First-principles data

formula	space group	case	functional	remark	result
MgSc2HfN4	P2/m	-	MS0	-	cell volume per atom 11.3 Å^3/atom
Ba3Lu4O9	R32, No. 155	+3.6% shear strain between [11-20] and [1-100]	PET-OMAD-S+D3(BJ) (machine-learned potential)	-	strain energy per atom 1.380 meV per atom; shear stress 1.392 GPa
vanadium monoselenide	P6_3/mmc, No. 194	+1% uniaxial strain along [0001]	PBEsol+DMFT	not the ground state	largest persistent d-electron local moment in the paramagnet 2.954 Bohr magnetons; maximum equal-time d-shell moment 3.103 Bohr magnetons
SrMg5N2Sb2	I4/mmm	-	N12	doubtful: the cell and its end members may not have kept one structure	ΔE_mix vs. Pm-3m Sr3NSb and Pm-3m Mg3NSb 65.50 meV per atom